Computed values

tetragonal NiO (P4/nmm, no. 129) | LDA | formation energy -0.72 eV/atom; vs observed: NiO (Fm-3m): formation enthalpy = -244 kJ/mol, or -1.26 eV/atom (298 K)
trigonal AlScN₂ (P3m1, no. 156), fixed InAlN₂ cell | WC | calculated smallest direct gap 2.811 eV
orthorhombic CuY₂NaS₄ (Cmcm, no. 63) | PBEsol (remark: without LO-TO splitting) | highest zone-center phonon frequency 340 cm-1
rhombohedral GaInSe₂Te (R3m, no. 160) | vdW-DF-C09 | density of states within about 0.2 eV of the Fermi level 0.251 states/eV per atom
orthorhombic RuCo (Cmmm, no. 65), at a pressure of 6 GPa | PBEsol | volume 12.1 Å³/atom
monoclinic Ni₄SiGe₃ (Pm, no. 6), -1% biaxial strain parallel to (001) | r²SCAN | longest distance from Ni to its first shell of neighbours 2.858 Å | strain normal to the (001) plane 1.020 %
rhombohedral NbTaLiAgO₆ (R3, no. 146) | PBE (remark: doubtful) | mean electron effective mass 1.20 m_e
orthorhombic Al₄As₃Sb (Amm2, no. 38), fixed Ga₄As₃Sb cell | PBEsol | mean distance to the nearest neighbour 2.477 Å | mean distance from the Al site to its 4 nearest neighbours 2.505 Å
4H-SiC, +1% axial strain in the [0001] direction | r²SCAN | static dielectric constant 10.0; vs observed: unstrained SiC (4H, P63mc): static permittivity = 10 (300 K)
rhombohedral WTiCV (R3m, no. 160) | PET-MAD-S 1.6 (machine-learned potential) (remark: without LO-TO splitting) | highest zone-center phonon frequency 680 cm-1
GaIn₃Te₄, 2D sheet | PBE | mean electron effective mass 0.16 m_e
rhombohedral SnPbMg₂Li₄ (R3̄m, no. 166), +3% axial strain in the [0001] direction | PBE | calculated band gap 0.00 eV
orthorhombic GaInSr (Pnma, no. 62) | MACE-MPA-0 (machine-learned potential) | shear modulus (Hill average) 20.83 GPa | Young's modulus (Hill average) 52.17 GPa
trigonal Cd₂MgTe₃ (P3m1, no. 156) | PBE | volume 35.7 Å³/atom
hexagonal HfN (P6₃/mmc, no. 194) | WC | density of states at the Fermi level 0.274 states/eV per atom
ZrTi2Si2Ge (Cmmm), at 5 GPa | LDA | density of states within about 0.2 eV of the Fermi level 0.546 states/eV per atom